DFT results

We ran r²SCAN+rVV10 on the reaction Y* + SiBr4(g) → [1 Si in Y's place, with 1 Br adsorbed]* + YBr3(g) at a top Y atom (originally bonded to 5 O) on clean bixbyite Y2O3(111) (1.94 nm² supercell) (remark: not checked against measurements) and found that its reaction energy of the conversion is -2.37 eV.